Computed values

RhZnLaGe2 [I-4m2], (100) surface, d_slab = 6.2 Å | DFT-PBEsol | electron work function 3.87 eV
CoNiSn4 [R-3m], (11-20) surface, 8.7 Å film | r2SCAN+rVV10 | electron work function 4.67 eV
AlInZr2 [P4/mmm], (110) surface, d_slab = 4.3 Å | hybrid DFT (HSE06) | electron work function 3.66 eV
InSb5Se4Te5, neutral Sb antisite on the Se site (site 1 of 4) in a sheet, 30-site supercell | hybrid DFT (HSE06) (remark: doubtful) | electron work function 5.16 eV